First-principles data

We ran r2SCAN shifted to the HSE06 gap on BaSr$_{2}$UO$_{6}$ (Pc, monoclinic) and found that its n(589 nm) at 50° from c is 1.94, its n$_{b}$(589 nm) is 1.95 and its n (λ = 589 nm, E at 15° to a) is 1.96.
When Ca$_{3}$Zn$_{4}$P$_{2}$ (P$\bar{6}$2m, hexagonal) is calculated with r2SCAN, the daylight transmittance of a 10 nm film is 23 %, the hyperbolic window width is 0.45 eV and the mean imaginary part of the interband dielectric function from 800 to 2500 nm is 6.6.